{"compound": "tetragonal Ba₄SrF₁₀", "space_group": "I4/m", "system": "electrons in the conduction band", "method": "HSE06 with spin–orbit coupling", "absolute Seebeck coefficient S(T = 900 K) at doping level N = 1e+18 cm⁻³ [μV/K]": -553, "absolute Seebeck coefficient S(T = 900 K) at doping level N = 1e+19 cm⁻³ [μV/K]": -356, "absolute Seebeck coefficient S(T = 900 K) at doping level N = 1e+20 cm⁻³ [μV/K]": -172, "absolute Seebeck coefficient S(T = 900 K) at doping level N = 1e+21 cm⁻³ [μV/K]": -62}
{"compound": "RbSH", "space_group": "P21/m", "system": "electrons", "method": "r2SCAN with spin–orbit coupling", "absolute Seebeck coefficient S(T = 900 K) at doping level N = 1e+18 cm⁻³ [μV/K]": -532, "absolute Seebeck coefficient S(T = 900 K) at doping level N = 1e+19 cm⁻³ [μV/K]": -337, "absolute Seebeck coefficient S(T = 900 K) at doping level N = 1e+20 cm⁻³ [μV/K]": -164}
{"compound": "triclinic MgSnF₄", "space_group": "P1̄", "system": "electrons in the conduction band", "method": "r2SCAN with spin–orbit coupling", "absolute Seebeck coefficient S(T = 900 K) at doping level N = 1e+18 cm⁻³ [μV/K]": -786, "absolute Seebeck coefficient S(T = 900 K) at doping level N = 1e+19 cm⁻³ [μV/K]": -588, "absolute Seebeck coefficient S(T = 900 K) at doping level N = 1e+20 cm⁻³ [μV/K]": -390, "absolute Seebeck coefficient S(T = 900 K) at doping level N = 1e+21 cm⁻³ [μV/K]": -193}
{"compound": "tetragonal tungsten(VI) oxytetrachloride", "space_group": "I4", "system": "hole carriers", "method": "HSE06 with spin–orbit coupling", "remark": "The holes are so heavy that they may hop rather than move in bands, which the calculation assumes", "absolute Seebeck coefficient S(T = 900 K) at doping level N = 1e+18 cm⁻³ [μV/K]": 897, "absolute Seebeck coefficient S(T = 900 K) at doping level N = 1e+19 cm⁻³ [μV/K]": 699, "absolute Seebeck coefficient S(T = 900 K) at doping level N = 1e+20 cm⁻³ [μV/K]": 501, "absolute Seebeck coefficient S(T = 900 K) at doping level N = 1e+21 cm⁻³ [μV/K]": 304}
{"compound": "orthorhombic barium disilicide", "space_group": "Pnma", "system": "electrons in the conduction band", "method": "r2SCAN with spin–orbit coupling", "remark": "The undoped crystal's own electrons and holes change the coefficient by 10 μV/K or more up to 10¹⁸ per cm³ at 900 K, and the second set's often at heavier doping and lower temperature too. Those values hang on the gap, and on giving electrons and holes the same relaxation time. r2SCAN usually makes a gap too narrow. HSE06 gives these bands a gap of 1.28 eV", "absolute Seebeck coefficient S(T = 900 K) at doping level N = 1e+18 cm⁻³ [μV/K]": -560, "absolute Seebeck coefficient S(T = 900 K) at doping level N = 1e+19 cm⁻³ [μV/K]": -538, "absolute Seebeck coefficient S(T = 900 K) at doping level N = 1e+20 cm⁻³ [μV/K]": -345, "absolute Seebeck coefficient S(T = 900 K) at doping level N = 1e+21 cm⁻³ [μV/K]": -161}
{"compound": "KLaFe(CN)6", "space_group": "P-31c", "system": "electrons", "method": "r2SCAN with spin–orbit coupling", "remark": "The electrons are so heavy that they may hop rather than move in bands, which the calculation assumes", "absolute Seebeck coefficient S(T = 900 K) at doping level N = 1e+18 cm⁻³ [μV/K]": -923, "absolute Seebeck coefficient S(T = 900 K) at doping level N = 1e+19 cm⁻³ [μV/K]": -726, "absolute Seebeck coefficient S(T = 900 K) at doping level N = 1e+20 cm⁻³ [μV/K]": -527, "absolute Seebeck coefficient S(T = 900 K) at doping level N = 1e+21 cm⁻³ [μV/K]": -329}
{"compound": "Ca2AlF7", "space_group": "Pnma", "system": "holes", "method": "r2SCAN with spin–orbit coupling", "remark": "The holes are so heavy that they may hop rather than move in bands, which the calculation assumes", "absolute Seebeck coefficient S(T = 900 K) at doping level N = 1e+18 cm⁻³ [μV/K]": 873, "absolute Seebeck coefficient S(T = 900 K) at doping level N = 1e+19 cm⁻³ [μV/K]": 675, "absolute Seebeck coefficient S(T = 900 K) at doping level N = 1e+20 cm⁻³ [μV/K]": 476, "absolute Seebeck coefficient S(T = 900 K) at doping level N = 1e+21 cm⁻³ [μV/K]": 278}
{"compound": "α-disodium disulfide", "system": "hole carriers", "method": "HSE06 with spin–orbit coupling", "absolute Seebeck coefficient S(T = 900 K) at doping level N = 1e+18 cm⁻³ [μV/K]": 748, "absolute Seebeck coefficient S(T = 900 K) at doping level N = 1e+19 cm⁻³ [μV/K]": 550, "absolute Seebeck coefficient S(T = 900 K) at doping level N = 1e+20 cm⁻³ [μV/K]": 354, "absolute Seebeck coefficient S(T = 900 K) at doping level N = 1e+21 cm⁻³ [μV/K]": 173}
{"compound": "LaMg3Sb3", "space_group": "R-3", "system": "electrons", "method": "r2SCAN with spin–orbit coupling", "remark": "The undoped crystal's own electrons and holes change the coefficient by 10 μV/K or more up to 10¹⁸ per cm³ at 900 K, and the second set's often at heavier doping and lower temperature too. Those values hang on the gap, and on giving electrons and holes the same relaxation time. r2SCAN usually makes a gap too narrow. HSE06 gives these bands a gap of 0.97 eV", "absolute Seebeck coefficient S(T = 900 K) at doping level N = 1e+18 cm⁻³ [μV/K]": -427, "absolute Seebeck coefficient S(T = 900 K) at doping level N = 1e+19 cm⁻³ [μV/K]": -517, "absolute Seebeck coefficient S(T = 900 K) at doping level N = 1e+20 cm⁻³ [μV/K]": -324, "absolute Seebeck coefficient S(T = 900 K) at doping level N = 1e+21 cm⁻³ [μV/K]": -131}
{"compound": "monoclinic zirconium pyroarsenate", "space_group": "C2/c", "system": "electrons in the conduction band", "method": "r2SCAN with spin–orbit coupling", "absolute Seebeck coefficient S(T = 900 K) at doping level N = 1e+18 cm⁻³ [μV/K]": -712, "absolute Seebeck coefficient S(T = 900 K) at doping level N = 1e+19 cm⁻³ [μV/K]": -514, "absolute Seebeck coefficient S(T = 900 K) at doping level N = 1e+20 cm⁻³ [μV/K]": -317, "absolute Seebeck coefficient S(T = 900 K) at doping level N = 1e+21 cm⁻³ [μV/K]": -129}
{"compound": "cubic TiRuIrGa", "space_group": "F4̄3m", "system": "hole carriers", "method": "r2SCAN with spin–orbit coupling", "remark": "The undoped crystal's own electrons and holes change the coefficient by 10 μV/K or more up to 10¹⁹ per cm³ at 300 K, up to 10²⁰ at 600 K and up to 10²⁰ at 900 K, and the second set's often at heavier doping and lower temperature too. Those values hang on the gap, and on giving electrons and holes the same relaxation time. HSE06 gives these bands a gap of 0.52 eV", "absolute Seebeck coefficient S(T = 900 K) at doping level N = 1e+18 cm⁻³ [μV/K]": 41, "absolute Seebeck coefficient S(T = 900 K) at doping level N = 1e+19 cm⁻³ [μV/K]": 46, "absolute Seebeck coefficient S(T = 900 K) at doping level N = 1e+20 cm⁻³ [μV/K]": 83}
{"compound": "triclinic CaPO₃F·2H₂O", "space_group": "P1̄", "system": "electrons in the conduction band", "method": "HSE06 with spin–orbit coupling", "absolute Seebeck coefficient S(T = 900 K) at doping level N = 1e+18 cm⁻³ [μV/K]": -553, "absolute Seebeck coefficient S(T = 900 K) at doping level N = 1e+19 cm⁻³ [μV/K]": -356, "absolute Seebeck coefficient S(T = 900 K) at doping level N = 1e+20 cm⁻³ [μV/K]": -171}